{"formula": "4H-CSi", "sg": "P6_3mc", "case": "Pt_Si, 4H, hexagonal Si site, charge state +2", "xc": "HSE06 (partly with r2SCAN force constants) + T-matrix", "remark": "not checked against measurements; the defect's scattering is probably a little low; a weak resonance can come from the cell's size; from a small supercell, whose images affect the defect strongly", "phonon-scattering resonance frequency f_res [THz]": 3.3}